First-principles data

## Sr3Al3Si2VO14 in P321
HSE results
remark: doubtful
hole effective mass m_h* harmonically averaged over directions: 2.502 m₀

## In6AlSb7 in R3m, -0.75% uniaxial strain along [1-100]
HSE results
theoretical band gap: 0.48 eV

## In3GaP3Sb in Cm
r²SCAN results
atomic volume: 26.4 A^3/atom

## VMo2Se4Te2 in P3m1, on the lattice of NbMo2Se4Te2
r²SCAN+rVV10 results
magnetic moment: 0.12 μB per atom

## La2Fe2O3S2 in I4/mmm, no spin
MVS results
density of electronic states g(E) within roughly 0.2 eV on either side of the Fermi level: 1.044 states/eV per atom

## PdCuAsO in P4/nmm
GGA-PBEsol results
E_form: -0.32 eV atom⁻¹

## C2H10N2O5 in P2_12_12
RS-DDH results
theoretical band gap: 7.53 eV

## MnFe2 in Fmmm
r²SCAN results
remark: doubtful: it includes the strain energy of another functional's geometry
E_form: 0.23 eV atom⁻¹

## A15 Mo3Sn in Pm-3n
r²SCAN results
lattice parameter a: 5.098 Å
crystallographic density D_x: 10.19 g cm⁻³
mean distance to the closest neighbouring atom: 2.624 Å
measured: a = 5.094 Å (A15)

## TaCo8 in I4/mmm
r²SCAN results
density of electronic states g(E) within roughly 0.2 eV on either side of the Fermi level: 0.939 states/eV per atom
spin polarization ratio near the Fermi energy: -74.14 %
maximum atom-resolved spin moment: 1.600 μB

## Mg3ZnSTe3 in R3m
PET-OMat-S (machine-learned potential) results
Hill-averaged shear modulus G_H: 15.00 GPa
VRH-averaged elastic modulus E: 39.98 GPa
elastic stiffness constant C11: 64.74 GPa
elastic stiffness constant C12: 32.60 GPa
elastic stiffness constant C13: 25.11 GPa
elastic stiffness constant C33: 64.28 GPa

## V5Pd in C2/m, -1.5% biaxial strain in the (001) plane
optPBE-vdW results
density of electronic states g(E) within roughly 0.2 eV on either side of the Fermi level: 0.932 states/eV per atom

## Ag2Cu3 in R-3m, on the lattice of Rh2Cu3
GGA-PBEsol results
elastic stiffness constant C33: 348.4 GPa
elastic stiffness constant C44: 52.56 GPa
ν (Hill average): 0.376
longitudinal wave speed c_L in a polycrystal: 5.357 km/s
S-wave velocity of the polycrystalline material: 2.385 km/s
θ_D from elastic constants: 346.1 K

## AlAu3O6 in C2/m, +0.5% uniaxial strain along [010]
GGA-PBEsol results
strain energy: 0.168 meV atom⁻¹
stress along the uniaxial loading direction (positive for tension): 1.028 GPa

## TiCu2 in Cmcm, -0.75% uniaxial strain along [001]
HSE results
atomic volume: 13.2 A^3/atom

## Mg3HgZnS5 in R3m
SevenNet-0 (machine-learned potential) results
E_form: -1.02 eV atom⁻¹

## BaCo2Cl6 in P-31m
GGA-PBEsol results
magnetic moment: 0.67 μB per atom

## KH2PO3S in Cm
GW (G₀W₀@PBE) results
theoretical smallest valence-to-conduction band gap at the same k-point: 7.442 eV

## ordered Cs0.5Na0.5Br in P4/nmm
r²SCAN results
m_e*: 0.37 m₀

## CaIrPb2 in Cmcm, -2% biaxial strain in the (001) plane
GGA-PBEsol results
atomic volume: 23.5 A^3/atom

## Ta3B4 in Immm, +2.4% biaxial strain in the (001) plane
r²SCAN results
longest Ta bond length in the first coordination shell: 2.510 Å
strain along the (001) plane normal: -1.228 %

## CsCl-type lanthanum phosphide
r²SCAN results
density of electronic states g(E) within roughly 0.2 eV on either side of the Fermi level: 0.264 states/eV per atom

## TaRuFeAl in F-43m
GGA-PBEsol results
Hill-averaged shear modulus G_H: 137.8 GPa
VRH-averaged elastic modulus E: 348.7 GPa
elastic stiffness constant C11: 435.4 GPa
elastic stiffness constant C12: 153.6 GPa
elastic stiffness constant C44: 135.8 GPa

## H4PbNCl3 in R3
DFT-LDA results
hole effective mass m_h* harmonically averaged over directions: 0.423 m₀

## BeMg7S6Se2 in P3m1
PET-MAD-S 1.6 (machine-learned potential) results
Hill-averaged shear modulus G_H: 18.67 GPa
VRH-averaged elastic modulus E: 50.52 GPa
elastic stiffness constant C11: 81.07 GPa
elastic stiffness constant C12: 48.53 GPa
elastic stiffness constant C13: 37.40 GPa
elastic stiffness constant C33: 106.5 GPa

## La3CP in Cmcm
GGA-PBEsol results
θ_D from elastic constants: 268.3 K

## PtNi4 in I4/m, +2.4% biaxial strain in the (001) plane
MS2 results
density of electronic states g(E) within roughly 0.2 eV on either side of the Fermi level: 1.068 states/eV per atom
spin polarization ratio near the Fermi energy: -69.37 %
maximum atom-resolved spin moment: 0.903 μB

## Sn4Zn4Se7Te in P3m1
r²SCAN results
E_form: -0.49 eV atom⁻¹

## HfIrIn5 in P4/mmm
PET-MAD-S 1.6 (machine-learned potential) results
B_0: 88 GPa

## Mg2Al3GaTe8 in C2
PET-OMAD-S (machine-learned potential) results
E_form: -0.50 eV atom⁻¹

## Lu2C in P-3m1
r²SCAN results
elastic stiffness constant C13: 16.32 GPa
elastic stiffness constant C33: 160.5 GPa
ν (Hill average): 0.330

## CoPtMn2 in I-4m2
PET-OMat-S (machine-learned potential) results
elastic stiffness constant C44: 90.44 GPa
ν (Hill average): 0.291